DFT results

Within HSE06 on r²SCAN geometries, an In atom (bonded to 6 O; 3.91 Å from the defect) at an O vacancy (charge +2; the missing O was bonded to 1 In, 1 Ga and 1 Zn; nearest metals Zn at 2.3 Å, Zn at 2.8 Å, Ga at 3.0 Å, Ga at 3.0 Å and In at 3.2 Å) in InGaZnO$_{4}$ (amorphous, quench rate = 3 K/ps) (remark: such values missed their lab check, which had only other elements; a learned potential made the glass) is found to have an indium-115 quadrupolar coupling C_Q of 214 MHz.